At the GGA-PBEsol level, PuPd [Pnma] shows an average DOS within approximately ±0.2 eV of the Fermi level of 3.953 states/eV per atom, a spin polarization ratio near the Fermi energy of 87.02 %, a modulus of rigidity (Hill average) of 17.42 GPa, an aggregate Young's modulus Y (VRH) of 49.03 GPa, a largest single-site spin moment (m_max) of 4.940 Bohr magnetons and a Poisson's ratio (Voigt–Reuss–Hill average) of 0.407.
According to rSCAN, Ca2Al3Ga5 [Amm2] (+3% biaxial strain in the (010) plane) has an average DOS within approximately ±0.2 eV of the Fermi level of 0.211 states/eV per atom.
At the vdW-DF-C09 level, PbP [R-3m, No. 166] shows an average DOS within approximately ±0.2 eV of the Fermi level of 0.372 states/eV per atom and a mean carrier speed at the Fermi energy of 6.024 10⁵ m/s.
According to vdW-DF-C09, AsSe [P63/mmc, No. 194] (external pressure of 4.5 GPa) (remark: doubtful) has an average DOS within approximately ±0.2 eV of the Fermi level of 0.597 states/eV per atom.